Computed values

tetragonal SrRh2As2 in P4/nmm was studied in r²SCAN, where its Sr 4d PDOS at E_F (states/eV/Sr atom) equals 0.33, its Rh 4d PDOS at E_F (states/eV/Rh atom) equals 0.63, its As 4s PDOS at E_F (states/eV/As atom) equals 0.054 and its As 4p PDOS at E_F (states/eV/As atom) equals 0.36. YZrSi2 in Pmc21 was studied in r²SCAN, where its average Bader charge of Y equals 1.51 e, its average Bader charge of Zr equals 1.26 e and its average Bader charge of Si equals -1.38 e. Within r²SCAN, orthorhombic Li6NI2F in Pmmn is found to have an electron mass parallel to the c-axis of 0.34 m₀, an electron effective mass along [100] of 0.37 m₀ and an electron effective mass along b of 0.50 m₀. Within r2SCAN+rVV10, CsK2MgBr5 in Immm is found to have a b-axis hole effective mass of 0.68 m₀ and a c-axis hole mass m_h,c of 23 m₀.